Computed values

compound & case & functional & remark & result \\
\hline
H_O (one H on an O site) in amorphous InGaZnO4 & mean over 3 sites with 1 In + 2 Ga + 1 Zn around the site, Fermi level at the conduction band minimum, against ½O2 and ½H2 & HSE06 & a learned potential made the glass; not checked against measurements; some of its traps are shallow in r2SCAN, and may ionise in a larger cell & formation energy (charge -1) 5.16 eV \\
the product complex of the gas-phase silylation Ru(acac)2(CO)2 + SiH4 → Ru(SiH3)(acac)(CO)2 + Hacac & singlet; Hacac: acetylacetone (enol), acac: acetylacetonate & ωB97X-D3(BJ) & - & H-O distance (bond that the reaction forms) 1.00 Å; H-O Mayer bond order (bond that the reaction forms) 0.88 \\
ferroelectric Pca2_1 HfO2(001) film sandwiched between Ti(0001) electrodes under short-circuit conditions & hcp titanium constrained to the film's in-plane cell, film 8 cationic layers thick, one domain, sharp interfaces, polarization defined against the cubic fluorite parent & r2SCAN+rVV10 & not checked against measurements & lower principal strain of the electrode to fit the film (positive if tensile) 2.7 %; higher principal strain of the electrode to fit the film (positive if tensile) 3.0 % \\
F-covered bixbyite In2O3(111) with 3.4 F atoms per nm² & reaction In* + NH3(g) → In(NH3)* at a top In atom (originally bonded to 3 O and 3 F), 1.78 nm² surface cell & HSE06-D3(BJ)//r2SCAN+rVV10 & not checked against measurements; a state may be metastable & reaction energy of the ligand's uptake -0.80 eV \\
gas-phase dissociative electron attachment e⁻ + SnCl2(PMe3) → SnCl(PMe3)⁻ (as loosely held pieces) + Cl & - & r2SCAN-D4//ωB97X-D3(BJ) & not checked against measurements; a ground state's spin is unsure & thermochemical threshold energy at 0 K 3.38 eV \\
bare Mo(110) slab & bis(ethylcyclopentadienyl)ruthenium adsorbed on a full inhibitor layer of pyridine (bound by pyridine → C5H4N* + ½ H2; 4.6 per nm²), less one molecule per cell,, 1.54 nm² supercell & transition-state theory on optB88-vdW//r2SCAN+rVV10 & not checked against measurements; with estimated vibrations & Arrhenius activation energy of molecular desorption (250 °C) 0.99 eV; log10 of the rate constant of molecular desorption in s⁻¹ (150 °C) 6.5; log10 of the rate constant of molecular desorption in s⁻¹ (250 °C) 8.7; log10 of the rate constant of molecular desorption in s⁻¹ (350 °C) 10.2 \\
clean GaN(000-1)-2×2 with Ga adatoms & reaction Ga(CH3)3(g) → Ga(CH3)2* + CH3* (dissociative adsorption; Ga(CH3)2 goes to the N rest atom and CH3 to the Ga adatom) at an adatom and the nearest rest atom (bare Ga and bare N), 1.05 nm² cell & r2SCAN+rVV10 & - & Ga-N distance at the transition state (a bond that the reaction forms) 2.00 Å; C-Ga distance at the transition state (a bond that the reaction forms) 2.37 Å; Ga-C distance at the transition state (a bond that the reaction breaks) 2.11 Å; lower bound on the transition state's imaginary frequency 190 cm-1 \\
silicon nitride & primary Si recoil, β-Si3N4 structure, supercell of 182 atoms at 0 K, struck atom bound to 4 N and launched with 39.1 eV at approx. 3° to [11-20], 25° from the vector to a bonded atom, N at forward distance 1.6 Å and lateral offset 0.7 Å, one simulation & r2SCAN molecular dynamics & - & kinetic energy of the struck atom (at 3.43 fs) 30.78 eV; kinetic energy of the struck atom (at 4.84 fs) 22.81 eV; kinetic energy of the struck atom (at 7.18 fs) 14.62 eV; kinetic energy of the struck atom (at 11.37 fs) 10.73 eV; kinetic energy of the struck atom (at 16.87 fs) 7.40 eV; kinetic energy of the struck atom (at 24.65 fs) 3.45 eV \\